First-principles data

compound & symmetry & method & result \\
\hline
Sc12Hf11WN24 & P-3m1 & r²SCAN & ρ 9.19 g/cm³; energy relative to the most stable decomposition products 26 meV per atom; cohesive energy per atom 7.06 eV atom⁻¹; N(EF) 0.20 per eV per atom \\
NaCa6GdF16 & Cm & r²SCAN & ρ 4.02 g/cm³; energy relative to the most stable decomposition products 37 meV per atom \\
Al4Si3P8 & P3m1 & r²SCAN & ρ 2.45 g/cm³; energy relative to the most stable decomposition products 100 meV per atom; cohesive energy per atom 4.08 eV atom⁻¹ \\
CuMoO4-III & P-1 & r²SCAN+U & ρ 5.56 g/cm³; energy relative to the most stable decomposition products -9 meV per atom \\
BiRhO3 & R3c & r²SCAN & ρ 9.65 g/cm³; energy relative to the most stable decomposition products 37 meV per atom; cohesive energy per atom 4.31 eV atom⁻¹ \\
AcBiO2Te & Cmcm & r²SCAN+rVV10 & ρ 8.88 g/cm³; energy relative to the most stable decomposition products 3 meV per atom; cohesive energy per atom 5.07 eV atom⁻¹ \\
LaYAl2O6 & P2_1/m & r²SCAN & ρ 5.93 g/cm³; energy relative to the most stable decomposition products 28 meV per atom; cohesive energy per atom 6.83 eV atom⁻¹ \\
LiFeIr2 & Fm-3m & r²SCAN & ρ 14.75 g/cm³; energy relative to the most stable decomposition products 77 meV per atom; cohesive energy per atom 5.29 eV atom⁻¹; N(EF) 0.47 per eV per atom \\
BaSrCuSF3 & P4/nmm & r²SCAN & ρ 5.04 g/cm³; energy relative to the most stable decomposition products -1 meV per atom; cohesive energy per atom 5.02 eV atom⁻¹ \\
HfTaV2Re2 & Imm2 & r²SCAN & ρ 14.39 g/cm³; energy relative to the most stable decomposition products 31 meV per atom; cohesive energy per atom 6.86 eV atom⁻¹; N(EF) 0.53 per eV per atom \\
TiRu2Al5Si & C2 & r²SCAN & ρ 5.36 g/cm³; cohesive energy per atom 4.98 eV atom⁻¹; N(EF) 0.445 per eV per atom \\
Tl2ReTc3O16 & P1 & r²SCAN+rVV10 & ρ 5.57 g/cm³; energy relative to the most stable decomposition products 29 meV per atom; cohesive energy per atom 4.95 eV atom⁻¹ \\